## YZrIn2 (Fm-3m)
r2SCAN meta-GGA results
calculated density: 7.025 g/cm³
⟨dNN⟩: 3.157 Å
a-axis length: 7.290 Å
⟨d⟩ from the In site to its 8 NNs: 3.157 Å